According to DFT-r2SCAN, As on Ga's site with added H near the interface of Al2O3 on As-terminated In0.5Ga0.5As(001) (8.3 Å into the In0.5Ga0.5As from interface 1, the upper As-terminated (001) face of In0.5Ga0.5As against Al2O3) (remark: one site in one model; the passivant doesn't stay bonded at the defect; this method missed its lab check) has a r(As-H) at charge +1 of 1.528 Å, a harmonic As-H stretch wavenumber, charge state +1 of 1916 cm^-1, an As-H stretching-mode wavenumber including anharmonicity, charge state +1 of 1773 cm^-1, a harmonic As-D stretching-mode wavenumber in the +1 charge state of 1364 cm^-1 and an As-D stretch frequency including anharmonicity, defect charge +1 of 1289 cm^-1.